| formula | space group | case | theory | calculated widest gap in the density of states around EF [eV] | calculated gap between the highest occupied and lowest unoccupied levels [eV] |
|---|---|---|---|---|---|
| Na10SrSn12 | #217 | Mg_Na (4-fold site), substituted fraction x = 1/20 | HSE06 | 0.843 | 0.000 |